First-principles data

180° domain wall on the (010) plane of Pca2_1 HfO₂, with the tetragonal pattern reversed and the polar layers shifted by half a cell, at -3% biaxial strain across the polar axis by HSE06 on r²SCAN+rVV10 geometries (remark: not checked against measurements; the cell's two walls differ) → domain wall energy density 312.5 mJ/m², energy barrier for collective wall migration by one step (O remains in its cation tetrahedron) 304.3 mJ/m²
180-degree domain wall lying in the (100) plane of tetragonal PbTi₀.₇₅₀Zr₀.₂₅₀O₃, one random 180-site configuration by HSE06 on r²SCAN+rVV10 geometries (remark: not checked against measurements) → domain wall energy density 179 mJ/m²
the 180° domain wall on (11-20) in wurtzite MgSe, the armchair inversion boundary by HSE06 on r²SCAN+rVV10 geometries (remark: not checked against measurements) → domain wall energy density 81.7 mJ/m², domain-wall motion barrier per unit wall area 93.5 mJ/m²
180° domain wall on the (100) plane of Pca2_1 Hf₀.₇₅Ce₀.₂₅O₂, with the tetragonal pattern kept and the polar layers shifted by half a cell, cations ordered with one Ce in each 12-atom cell by r²SCAN+rVV10 (remark: not checked against measurements; the cell's two walls may interact) → domain wall energy density 281.2 mJ/m², energy barrier for collective wall migration by one step (O remains in its cation tetrahedron) 48.4 mJ/m², intrinsic coercive field for rigid wall motion at 0 K, with O atoms staying within their cation tetrahedra 3.3 MV/cm